Calculated properties

Within RPBE on rescaled r2SCAN geometries, (100) cleavage through a layer of substitutional Si on Mo sites in molybdenum (Mo) in Im-3m (2.52 Si atoms/nm² (1 per 4 primitive surface cells), charge-neutral supercell, cleaved between atomic layers 1.58 Å apart) (remark: the same calculation in r2SCAN missed its lab check; may be of another magnetic state) is found to have a relaxed ΔW_sep per Si atom (bulk-to-surface E_seg, negative if embrittling) of -1.23 eV and a relative change in relaxed work of separation with respect to the pure crystal of -8.2 %.